InBNAs in P3m1, no. 156 | PET-OMat-S (machine-learned potential) | mean atomic volume: 15.3 Å³/atom